Simulation summary

- alpha-quartz silicon(IV) oxide, interstitial Au atom (Au(i)), charge 0, spin 1/2, about C1 symmetry, nucleus: O with 2 Si at 1.61 to 1.71 Å, 2.51 Å from the atom with the most spin: HSE06 (remark: this charge is never the stable one) smallest-magnitude principal value of the ¹⁷O hyperfine tensor -61.7 MHz, principal component of A(¹⁷O) with the second-largest magnitude -62.2 MHz, ¹⁷O principal hyperfine coupling constant (largest in magnitude) -134 MHz, core contribution to the ¹⁷O Fermi contact term 19.3 MHz
- Si substituting for Ni at the coincidence interface of NiAl(110) with Si-terminated 3C-SiC(111), most compressed Ni site substituted (one solute per 1.16 nm²), 10:14 commensurate cells, misorientation 10.9°, SiC strains 1.4% and -0.6%: r²SCAN (remark: not checked against measurements; an idealized interface, with no sites tried inside the SiC) solute binding energy relative to a substitutional site in bulk NiAl, negative if bound -0.03 eV
- the gas-phase reaction Ru(tmm)(CO)2 + Si(OOH)(OSiH3)3 → RuH(OOSi(OSiH3)3)(tmm)(CO)2, second reactant: a molecular model of a hydroperoxide; surface modeled: silica; tmm: trimethylenemethane: ωB97M-V//ωB97X-D3(BJ) (remark: not checked against measurements; the pair has a much lower bound form, so the molecule may stay on the site instead; a species has a lower, rearranged form) enthalpy of reaction at 298 K 13.7 kJ mol⁻¹, reaction free energy ΔG at 100 °C and 1 bar 96.6 kJ mol⁻¹, reaction free energy ΔG at 200 °C and 1 bar 119.3 kJ mol⁻¹, reaction free energy ΔG at 300 °C and 1 bar 141.7 kJ mol⁻¹, reaction free energy ΔG at 400 °C and 1 bar 163.9 kJ mol⁻¹
- one Zn atom on free-standing monolayer 1H-MoSe2 with a vacancy of one Mo and all its six Se neighbours, where it lands, in a periodic sheet of 74 atoms: r2SCAN+rVV10 HOMO energy relative to the vacuum level on the atom's side -5.43 eV, E_LUMO vs. vacuum level on the side with the atom -5.24 eV
- amorphous In-Zn oxide (In:Zn = 1:1), O atom (bonded to 3 In and 1 Zn; 3.81 Å from the defect) at an O vacancy (charge +2; the missing O was bonded to 3 In and 1 Zn; nearest metals Zn at 2.1 Å, In at 2.2 Å, In at 2.5 Å, In at 2.7 Å and Zn at 3.4 Å): r²SCAN (remark: not checked against measurements; a learned potential made the glass; without the cell's charged background, about 0.2 eV higher per unit of positive charge; with the core hole its sign may differ) initial-state chemical shift of the O 1s binding energy from its mean in the defect-free film 0.47 eV, O 1s BE shift (initial state only, same atom, defective minus pristine) 0.51 eV
- clean Si(111)-2×2 with adatoms, band of the twist of SiH2 bonded to C and Si (mixed with the rock of CH3 bonded to Si; one mode per cell) at the reacting site after the step SiH3CH3(g) → SiH2CH3* + H* (at an adatom and the nearest rest atom (bare Si and bare Si)), computational cell 1.5 nm² in area: r2SCAN+rVV10 (remark: the product may have lower forms) harmonic vibrational wavenumber ν̃ 615 cm-1, ω_harm (D in place of H) 452 cm-1
- hydroxylated monoclinic ZrO2(-111), with 4.5 bridging OH per nm², surface Zr atom (bonded to 6 O, and to O of the adsorbate; 1.6 Å below the adsorbate-free surface's top heavy atom) beside the adsorbed product of the step O-Hf(C5H5)(NMe2)2* + H2O → O-Hf(C5H5)(NMe2)(OH)* + HNMe2 (earlier: HfCp(NMe2)3 binds at O-H and loses NMe2 as HNMe2), coverage 0.75 per nm²: HSE06 ΔSCF on r2SCAN+rVV10 geometries (remark: its lab check passed, but had no case like this; its calibration, in a metal, may not carry over; the product may have lower forms; less sure for a transition metal in a compound) Zr 3d5/2 XPS peak position on a binding-energy scale zeroed at the adsorbate-free surface's vacuum level and calibrated with one measured line 186.14 eV
- Si2Cl6 on W(110) precovered with 0.5 ML O in threefold hollow sites, (2×1) cell, undissociated, 0.88 molecules/nm²: vdW-DF2 (remark: not checked against measurements; at best metastable, as a reacted form is lower in r2SCAN+rVV10) adsorption energy, negative when adsorption is favourable -0.58 eV